Computed values

Na2Cu2ThSe4 [C2/m]; HSE06; calculated VBM–CBM gap 1.5 eV
orthorhombic Ca2AlF7 [Pnma]; HSE06; calculated VBM–CBM gap 9.6 eV
rhombohedral TiNbMn4 [R3m]; r2SCAN; calculated VBM–CBM gap 0.0 eV
monoclinic Ba2Co2ClF7 [P21/m]; r2SCAN+U; calculated VBM–CBM gap 3.8 eV
orthorhombic B2Cl4 [Pbca]; HSE06; calculated VBM–CBM gap 4.0 eV
manganostibite (Mn7SbO8(AsO4)); HSE06; calculated VBM–CBM gap 2.1 eV
monoclinic Ca2NiTa2O8 [C2/c]; HSE06; calculated VBM–CBM gap 4.8 eV
triclinic Mo4(P4O13)(PO4)(P2O7) [P-1]; r2SCAN+U; calculated VBM–CBM gap 1.0 eV
monoclinic KEuW2O8 [C2/c]; HSE06; calculated VBM–CBM gap 3.5 eV
CaPt6Ga4 [P-6m2]; r2SCAN; calculated VBM–CBM gap 0.0 eV
orthorhombic MgGaVO4 [Imma]; GW (G0W0 from r2SCAN); calculated VBM–CBM gap 2.3 eV
hexagonal AgGa3Al [P63mc]; r2SCAN; calculated VBM–CBM gap 0.0 eV
orthorhombic Sr(BF4)Br [Pmn21]; HSE06; calculated VBM–CBM gap 6.1 eV
trigonal BiNb6Te8 [P-3]; HSE06; calculated VBM–CBM gap 0.0 eV
cubic Fr2YbAgBr6 [Fm-3m]; HSE06; calculated VBM–CBM gap 2.0 eV
Cs2CdV2O6Cl2 [Cm]; GW (G0W0 from r2SCAN); calculated VBM–CBM gap 5.6 eV